Simulation summary

The reaction H* + H* → H2(g) (recombinative desorption) at the two atoms of the upper terrace's last dimer (Ge-H and Ge-H) on (001)-oriented silicon with an otherwise bare 2×1 surface and rebonded SB step edges (in-plane supercell area 4.73 nm²) was studied in RPBE//r2SCAN+rVV10 (remark: r2SCAN+rVV10 missed its lab check on barriers; the steps were kept buckled, though a level form with spins is lower in some methods), where its barrier height equals 1.66 eV.
C on the Si site paired with Al on the Si site (CSi–AlSi) in alpha-quartz SiO2 (space group P3221, no. 154) (+1 charge state, S = 1, near-C1 symmetry) was studied in DD-PBE0 on HSE06 geometries, where its net unpaired spin on all aluminum atoms combined equals -0.01 electrons, its net unpaired spin on all carbon atoms combined equals 0.00 electrons, its net unpaired spin on all oxygen atoms combined equals 2.03 electrons and its net unpaired spin on all silicon atoms combined equals -0.01 electrons.
Within harmonic transition-state theory on r2SCAN+rVV10//rev-vdW-DF2, the surface reaction AlH(CH3)2Cl* + Rh(PF3)2* ⟶ Al(CH3)2Cl* + RhH(PF3)2* on the Al/Rh-terminated RhAl(110) slab (remark: the same calculation in rev-vdW-DF2 missed its lab check on barriers; the barrier may be far too high, as the path may not begin at the reactant's lowest pose; only an estimate, as no saddle converged) is found to have a log10 kb (s⁻¹ per site, unit coverages) at 300 °C of 2.1.
Within HSE, a substitutional Fe dopant (FeSi) in diamond cubic Si (space group Fd-3m, no. 227) (charge 0, spin 2, about Cs symmetry, nucleus: Si with 3 Si at 2.34 to 2.36 Å and 1 Fe at 2.44 Å, 2.44 Å from the atom with the most spin) (remark: rough, as it's sensitive to the k-mesh; the isotropic part lacks core polarization) is found to have a ²⁹Si principal hyperfine coupling constant (smallest in magnitude) of 7.79 MHz, a ²⁹Si hyperfine parameter A2 (principal values ordered by magnitude) of 8.01 MHz and a ²⁹Si A-tensor eigenvalue of greatest magnitude of 19.8 MHz.
Within r²SCAN, an O atom (bonded to 4 In; 2.61 Å from the defect) at an O vacancy holding two H (charge 0; as two H on metals; the missing O was bonded to 3 In and 1 Zn; nearest metals In at 2.0 Å, In at 2.2 Å, In at 2.3 Å, Zn at 3.1 Å and Ga at 3.6 Å) in a-InGaZnO (In:Ga:Zn = 2:1:1) (remark: not checked against measurements; a learned potential made the glass; with the core hole its sign may differ) is found to have an initial-state oxygen 1s core-electron binding energy minus its mean value in the film without defects of 0.16 eV and an O 1s binding energy shift in the initial-state approximation, relative to the same atom without the defect of 0.30 eV.
the acid–base equilibrium [In(HO2)(H2O)5]²⁺ ⇌ H⁺ + [In(HO2)(OH)(H2O)4]⁺ in aqueous medium (ligand, in any protonation state: peroxide) was studied in PBE0-D3(BJ)/SMD//B3LYP-D4 with 12 explicit outer waters (remark: the same calculation in ωB97M-V/SMD missed its lab check; the method's mean absolute error on like measurements is 2.2 log units), where its −log Ka at 25 °C equals 4.3.
gaseous AlMeI2 (name: diiodo(methyl)aluminium) was studied in CCSD(T)//ωB97X-D3(BJ) (remark: not checked against measurements), where its adiabatic electron affinity (AEA) equals 1.21 eV and its vertical electron detachment energy of the anion equals 2.16 eV.
An O atom (bonded to 3 In and 1 Ga; 3.67 Å from the defect) at an O vacancy holding one H (charge +1; as H on metal; the missing O was bonded to 3 In and 1 Ga; nearest metals Ga at 1.9 Å, In at 2.5 Å, In at 2.5 Å, In at 2.6 Å and Ga at 3.3 Å) in amorphous InGaZnO4 of low density (5.53 g/cm³) was studied in r²SCAN (remark: not checked against measurements; a learned potential made the glass; without the cell's charged background, about 0.2 eV higher per unit of positive charge; with the core hole its sign may differ), where its initial-state oxygen 1s core-electron binding energy minus its mean value in the film without defects equals 0.01 eV and its O 1s binding energy shift in the initial-state approximation, relative to the same atom without the defect equals 0.10 eV.
hcp Ru (21-31) twin boundary, B segregant (1 solute atom per 0.93 nm²) was studied in GGA-PBEsol (remark: the same calculation in r2SCAN missed its lab check), where its lowest segregation energy, referenced to an interstitial site in bulk Ru (negative values favour segregation) equals -2.46 eV.
As substituting for Si at the Σ5 (210)[001] symmetric tilt grain boundary in fluorite NiSi2 (on a Si site at a distance of 1.0 Å from the grain boundary plane, 1 solute atom per 1.30 nm² of boundary) was studied in r²SCAN (remark: not checked against measurements), where its solute segregation energy, referenced to a substitutional site in bulk NiSi2 (negative values favour segregation) equals -0.63 eV.
Within ωB97X-D3(BJ), gaseous AgCl(C2H4) (name: chloro(ethylene)silver) is found to have a zero-point vibrational energy of 1.493 eV, an ω_min (harmonic) of 71 cm-1 and a max. harmonic vib. freq. of 3267 cm-1.
the gas-phase dissociative electron attachment e⁻ + RhCp(CO)(NCMe) → Rh(CO)(NCMe) + Cp⁻ (NCMe: acetonitrile) was studied in PBE0-D3(BJ)//ωB97X-D3(BJ) (remark: not checked against measurements), where its 0 K thermochemical limit for the reaction equals 1.23 eV.
Within LDA on rescaled PBEsol geometries, the [1-11] step on the (110) surface of cubic NiAl (space group Pm-3m, no. 221) (no reconstruction, monolayer-high) (remark: not checked against measurements; fitted to a few narrow terraces) is found to have a step-step interaction coefficient A (energy per unit length A/w², terrace width w) of 357 meV Å.
Within r2SCAN+rVV10, one Al atom on a free-standing 1H-WS2 sheet with an O impurity on one S site of the upper surface (landing site when arriving from above) is found to have a net atomic charge of Al from Bader analysis of 1.02 e and a r_min(Al–O) of 1.86 Å.
Within ωB97M-V/C-PCM//B3LYP-D4 with no outer waters, the aqueous equilibrium [Co(NH3)2(H2O)4]³⁺ + NH3 ⇌ [Co(NH3)3(H2O)3]³⁺ + H2O (remark: the same calculation in ωB97M-V/SMD missed its lab check; a species may have a lower form) is found to have a log₁₀ K_bind (25 °C) of 13.1.
an additional O atom in a-Ta75Si25 (in one cell, at the highest saddle of the easiest endless path, with nearby atoms Ta 2.02, Ta 2.10, Ta 2.19, Ta 2.57 Å away) was studied in r²SCAN (remark: a learned potential made the glass), where its partial charge on oxygen from Bader analysis equals -1.29 e, its approximate partial volume of O equals 6.6 Å³ and its Δr_max over all host atoms (found for Si) equals 0.42 Å.